{"compound": "NbFeAs", "space_group": "F-43m", "method": "DFT (PBE)", "atomic volume [Å³/atom]": 15.4}
{"compound": "rhombohedral rubidium germanium tribromide", "space_group": "R3m", "method": "DFT (r2SCAN)", "ρ_calc [g/cm3]": 3.66, "energy above the convex hull of competing phases [meV atom⁻¹]": 17, "E_coh [eV atom⁻¹]": 2.91}
{"compound": "NASICON-type Na₃Fe₂(PO₄)₃", "space_group": "C2/c", "method": "r2SCAN+U", "magnetic moment [Bohr magnetons per atom]": 0.00}
{"compound": "CuNiWS₄", "space_group": "P-42c", "method": "DFT (r2SCAN)", "atomic volume [Å³/atom]": 22.5}